Calculated properties

InGa2AlP4 (space group P-4m2, tetragonal) by PET-OMAD-S (machine-learned potential) -> c44 49.51 GPa, isotropic Poisson ratio (VRH) 0.283, hardness (Vickers, empirical estimate) 5.761 GPa, polycrystalline longitudinal sound velocity 5.672 km s⁻¹, transverse wave speed cT in a polycrystalline solid 3.120 km s⁻¹, Debye temperature from elastic constants 372.6 K
GaBP2 (space group P-4m2, tetragonal) by PET-OMAD-S (machine-learned potential) -> c44 86.83 GPa, isotropic Poisson ratio (VRH) 0.245, hardness (Vickers, empirical estimate) 10.67 GPa, polycrystalline longitudinal sound velocity 7.378 km s⁻¹, transverse wave speed cT in a polycrystalline solid 4.290 km s⁻¹, Debye temperature from elastic constants 569.5 K
HfSiC2 (space group P3m1, trigonal) by PET-MAD-S 1.6 (machine-learned potential) -> c44 78.68 GPa, isotropic Poisson ratio (VRH) 0.283, polycrystalline longitudinal sound velocity 6.214 km s⁻¹, transverse wave speed cT in a polycrystalline solid 3.421 km s⁻¹, Debye temperature from elastic constants 481.6 K
ScInN2 (space group R3m, rhombohedral) by PET-OMat-S (machine-learned potential) -> c44 36.97 GPa, isotropic Poisson ratio (VRH) 0.334, polycrystalline longitudinal sound velocity 6.131 km s⁻¹, transverse wave speed cT in a polycrystalline solid 3.064 km s⁻¹, Debye temperature from elastic constants 411.7 K
RhPtAl2 (space group P4/mmm, tetragonal) by PBE -> c44 89.44 GPa
ScCu2 (space group I4/mmm, tetragonal) by PET-MAD-S 1.6 (machine-learned potential) -> c44 50.39 GPa, isotropic Poisson ratio (VRH) 0.316
Nb2TaC3 (space group P-3m1) by PET-OMAD-S (machine-learned potential) -> c44 179.2 GPa, isotropic Poisson ratio (VRH) 0.286, polycrystalline longitudinal sound velocity 6.804 km s⁻¹, transverse wave speed cT in a polycrystalline solid 3.726 km s⁻¹, Debye temperature from elastic constants 556.0 K
AlBPSb (space group P3m1, trigonal) by PET-MAD-S 1.6 (machine-learned potential) -> c44 39.63 GPa, isotropic Poisson ratio (VRH) 0.236, hardness (Vickers, empirical estimate) 8.360 GPa, polycrystalline longitudinal sound velocity 6.291 km s⁻¹, transverse wave speed cT in a polycrystalline solid 3.696 km s⁻¹, Debye temperature from elastic constants 453.0 K
TiWN (space group P3m1) by PET-OMat-S (machine-learned potential) -> c44 92.25 GPa, isotropic Poisson ratio (VRH) 0.297, polycrystalline longitudinal sound velocity 5.897 km s⁻¹, transverse wave speed cT in a polycrystalline solid 3.167 km s⁻¹, Debye temperature from elastic constants 456.6 K
fcc La by PBEsol -> c44 22.30 GPa, isotropic Poisson ratio (VRH) 0.231, polycrystalline longitudinal sound velocity 2.711 km s⁻¹, transverse wave speed cT in a polycrystalline solid 1.604 km s⁻¹, Debye temperature from elastic constants 163.2 K [observed: C44 18 GPa (fcc), Poisson's ratio 0.28 (fcc, polycrystal, derived from measured elastic moduli), Debye temperature 139 K (β, A1); La (P63/mmc): longitudinal speed of sound 2.8 km/s; La (α, P63/mmc): transverse speed of sound 1540 m/s]
hexagonal La2O2S (space group P-3m1, trigonal), at 16 GPa by PET-OMAD-S (machine-learned potential) -> c44 64.16 GPa, isotropic Poisson ratio (VRH) 0.322, polycrystalline longitudinal sound velocity 5.673 km s⁻¹, transverse wave speed cT in a polycrystalline solid 2.905 km s⁻¹, Debye temperature from elastic constants 376.6 K
LiMgPdSn (space group F-43m) by PBEsol -> c44 69.82 GPa, isotropic Poisson ratio (VRH) 0.286, polycrystalline longitudinal sound velocity 4.657 km s⁻¹, transverse wave speed cT in a polycrystalline solid 2.549 km s⁻¹, Debye temperature from elastic constants 331.7 K
Hf2TiZrN4 (space group I-4m2) by PET-MAD-S 1.6 (machine-learned potential) -> c44 96.17 GPa, isotropic Poisson ratio (VRH) 0.251, polycrystalline longitudinal sound velocity 6.326 km s⁻¹, transverse wave speed cT in a polycrystalline solid 3.646 km s⁻¹, Debye temperature from elastic constants 536.7 K
HfGeS (space group P4/nmm) by PBEsol -> c44 81.77 GPa, highest Γ-point phonon frequency of the simulation cell 316.4 cm-1, isotropic Poisson ratio (VRH) 0.231, polycrystalline longitudinal sound velocity 5.308 km s⁻¹, transverse wave speed cT in a polycrystalline solid 3.140 km s⁻¹, Debye temperature from elastic constants 403.9 K
Al4P3As (space group P-4m2, tetragonal) by GFN1-xTB (tight binding) -> c44 45.74 GPa, isotropic Poisson ratio (VRH) 0.284, hardness (Vickers, empirical estimate) 5.311 GPa, polycrystalline longitudinal sound velocity 6.610 km s⁻¹, transverse wave speed cT in a polycrystalline solid 3.630 km s⁻¹, Debye temperature from elastic constants 433.6 K
zinc-blende BeTe by PBEsol -> c44 51.63 GPa, isotropic Poisson ratio (VRH) 0.222, polycrystalline longitudinal sound velocity 4.749 km s⁻¹, transverse wave speed cT in a polycrystalline solid 2.838 km s⁻¹, Debye temperature from elastic constants 333.7 K